{"formula": "polar Pca2₁ Hf0.5Zr0.5O2 containing Sr on 6.25% of cation sites together with compensating O-site vacancies on 3.12% of O sites", "case": "(001) epitaxial film, biaxial strain of +2%, alloy modelled by one Hf15Zr15Sr2O62 SQS, spatially uniform switching via a tetragonal structure", "xc": "HSE06 on r2SCAN+rVV10 geometries", "remark": "not checked against measurements; the tetragonal structure is distorted; the reversed state isn't stable", "barrier to reach the tetragonal phase [meV per formula unit]": 18.9}
{"formula": "polar Pca2₁ ZrO2 containing Y on 12.5% of cation sites together with compensating O-site vacancies on 3.12% of O sites", "case": "(001) epitaxial film, biaxial strain of +2%, alloy modelled by one Zr28Y4O62 SQS, spatially uniform switching via a tetragonal structure", "xc": "r2SCAN+rVV10", "remark": "not checked against measurements; a more distorted form of the stress-free polar phase is lower; the tetragonal structure is distorted; the reversed state isn't stable", "barrier to reach the tetragonal phase [meV per formula unit]": 8.6}